First-principles data

| Crystal | Space group | Case | Method | Remark | Combined contribution of all fluorine atoms to the net spin magnetisation [electrons] | Combined contribution of all hafnium atoms to the net spin magnetisation [electrons] | Combined contribution of all oxygen atoms to the net spin magnetisation [electrons] | Combined contribution of all scandium atoms to the net spin magnetisation [electrons] |
|---|---|---|---|---|---|---|---|---|
| polar orthorhombic HfO2 | Pca21 | scandium-for-hafnium substitution neighboring a fluorine-for-oxygen substitution (Sc(Hf)–F(O)), charge state -1, total spin 1/2, O site with CN = 3 (avg. O–Hf 2.10 Å), point group ≈ C1 | r2SCAN on HSE06 geometries | this charge is never the stable one; the electron may be partly the host's own | 0.07 | 0.61 | 0.31 | 0.01 |